Simulation summary

Task: estimate the DFT-LDA result for tetragonal AsYZr [P4/nmm].
Answer: DOS near EF (about ±0.4 eV) 0.822 states/eV per atom

Q: What does PET-OMAD-S (machine-learned potential) give for the (100) surface of Ti3Ta [Imm2] (5.6 Å film)?
A: The surface energy γ is 2.1 J/m2.

Task: estimate the rev-vdW-DF2 result for the neutral Ta vacancy in rhombohedral HSe₂Ta [R3m] (cell size N_atoms = 28).
Answer: calculated energy gap between occupied and unoccupied states 0.000 eV

Task: estimate the HSE result for neutral antisite Ge on the Si sublattice (site 1 of 4) in trigonal Ge₃Si₄Sn₅ [P3m1] (cell size N_atoms = 36).
Answer: calculated energy gap between occupied and unoccupied states 0.067 eV

Q: What does HSEsol give for Ga substituting for V in CaPd3V4O12 [Im-3] (1 in 8)?
A: The cell spin magnetic moment is 6 μB and the maximum spin magnetic moment on a single atom is 0.863 μB.

Task: estimate the GGA-PBEsol result for a (001)-oriented surface of tetragonal CrRh₂ [I4₁/amd] (22.6 Å thick film).
Answer: DOS near EF (about ±0.2 eV) 1.048 states/eV per atom, near-EF spin polarization 38.97 % and maximum spin magnetic moment on a single atom 2.686 μB

Q: What does GGA-PBEsol give for monoclinic Ge₄Si₃Sn [Pm]?
A: The calculated energy gap between occupied and unoccupied states is 0.028 eV.

Q: What does HSE12s give for an Al dopant on a Ga site (site 2 of 3) in orthorhombic AuCa₂Ga₄Pd₃ [C222] (substituted fraction x = 1/12) (remark: doubtful: the cells may differ in a second way, such as a distortion that only some of them made, so their differences needn't come from the stated change)?
A: The DOS near EF (about ±0.4 eV) is 0.390 states/eV per atom.